Task: estimate the r²SCAN+rVV10 result for Fm-3m Al(111) on P42/mnm TaO2(101), fit 2.
Answer: work of separation 1.90 J/m², shortest distance across 1.88 Å and contact potential 0.766 eV

Q: What does r2SCAN give for the rubidium carbide RbC₉ (No. 191)?
A: The formation energy is -0.04 eV/atom.

Q: What does r2SCAN give for silicon(110) contacted by molybdenum disilicide?
A: The interface energy is 1.75 J/m².

Task: estimate the a dielectric-dependent hybrid + SOC result for β-Al0.5In0.25Ga1.25O3/β-AlIn0.5Ga0.5O3 on β-Ga2O3(−201) (remark: this method failed a lab check: barrier for holes).
Answer: hole barrier from the first layer into the second -0.0802 eV

Q: What does r²SCAN+rVV10 give for Pm-3m TbHg(110) on Fm-3m LiBr(100)?
A: The shortest distance across is 3.03 Å and the interface dipole is 0.738 eV.

Task: estimate the r2SCAN result for the (018) surface of V5B6 (Pmma).
Answer: work function 4.71 eV

Q: What does HSE06 + SOC give for an In₀.₃₇₅Ga₀.₆₂₅As₀.₃₁₂₅P₀.₆₈₇₅/aluminum phosphide heterostructure, pseudomorphic on GaAs(001)?
A: The electron barrier from the first layer into the second is -0.355 eV, the hole barrier from the first layer into the second is 0.630 eV, the calculated first layer's gap is 1.61 eV and the calculated second layer's gap is 1.89 eV.

Q: What does r²SCAN+rVV10 give for tetragonal tin monoxide (001) deposited on tetragonal InGaP₂(100) [zincblende (110)]?
A: The work of separation is 0.506 J/m², the shortest distance across is 2.94 Å and the interface dipole is -0.867 eV.

Q: What does r²SCAN+rVV10 give for P63mc BeO(11-20) on P-3m1 Ho2O2Se(0001)?
A: The work of separation is 1.69 J/m², the shortest distance across is 1.59 Å and the interface dipole is 0.876 eV.

Task: estimate the r²SCAN+rVV10 result for Fm-3m KBr(100) on I41/a BaAu2O4(100), fit 2.
Answer: work of separation 0.635 J/m², shortest distance across 2.50 Å and interface dipole -1.60 eV

Q: What does r2SCAN give for the hafnium molybdenum boride Hf₁₈Mo₈B₃ (No. 12)?
A: The shear modulus is 65 GPa and the Young's modulus is 170 GPa.

Task: estimate the r²SCAN+rVV10 with HSE06 band edges result for the cubic lithium sulfide (110)/cubic platinum diphosphide (110) heterojunction.
Answer: valence offset (film less substrate) -1.64 eV and conduction offset (film less substrate) 0.923 eV

Q: What does LDA give for intermetallic TmNi₂RuBe₂ (No. 65) (remark: 4f levels left out)?
A: The calculated band gap is 0.00 eV.

Task: estimate the r²SCAN+rVV10 result for fcc platinum(111) deposited on trigonal tantalum hemicarbide (01-11).
Answer: work of separation 4.62 J/m², shortest distance across 2.25 Å and contact potential 1.29 eV

Task: estimate the r²SCAN+rVV10 result for Fm-3m CoSi2(110) on P-421c Pd4S(100).
Answer: work of separation 4.06 J/m², shortest distance across 2.29 Å and contact potential 0.182 eV

Q: What does r²SCAN+rVV10 give for rhombohedral barium hexafluorosilicate (10-10) deposited on cubic lead selenide (100)?
A: The work of separation is 0.242 J/m², the shortest distance across is 2.99 Å and the interface dipole is 0.0579 eV.

Q: What does r2SCAN give for the hafnium zirconium oxide Hf₂ZrO₃ (No. 189)?
A: The shear modulus is 134 GPa and the Young's modulus is 334 GPa.

Q: What does r²SCAN+rVV10 with HSE06 band edges give for the trigonal calcium magnesium nitride (0001)/orthorhombic germanium selenide (100) heterojunction?
A: The valence offset (film less substrate) is -0.0648 eV and the conduction offset (film less substrate) is 1.91 eV.

Q: What does r²SCAN+rVV10 give for trigonal magnesium bromide (0001) deposited on rhombohedral iridium trifluoride (0001)?
A: The work of separation is 0.249 J/m², the shortest distance across is 2.51 Å and the interface dipole is -2.18 eV.

Task: estimate the r²SCAN+rVV10 result for cubic argon(110) deposited on orthorhombic Y₃TaO₇(100), fit 3.
Answer: work of separation 0.185 J/m², shortest distance across 3.12 Å and interface dipole -0.373 eV

Task: estimate the HSE06 + SOC result for a GaAsSb (31.25% Sb)/AlAsSb (62.5% Sb) heterostructure, pseudomorphic on AlAs₀.₇₅Sb₀.₂₅(001).
Answer: electron barrier from the first layer into the second 0.311 eV, hole barrier from the first layer into the second 0.118 eV, calculated first layer's gap 0.821 eV and calculated second layer's gap 1.25 eV

Task: estimate the r²SCAN+rVV10 with HSE06 band edges result for R-3m SrSn2As2(0001) on P63/mmc BN(0001) (remark: this method failed a lab check: a barrier's change between two metals on one substrate).
Answer: electron barrier 2.56 eV and hole barrier 2.96 eV

Task: estimate the r²SCAN+rVV10 with HSE06 band edges result for the cubic calcium telluride (100)/orthorhombic Te₂SO₇(010) heterojunction.
Answer: valence offset (film less substrate) 4.55 eV and conduction offset (film less substrate) 1.75 eV

Task: estimate the r²SCAN+rVV10 with HSE06 band edges result for Pbam Pb3O4(110) on Pnma SrGd2O4(100) (remark: 4f levels left out).
Answer: valence offset (film less substrate) 0.0449 eV and conduction offset (film less substrate) -3.30 eV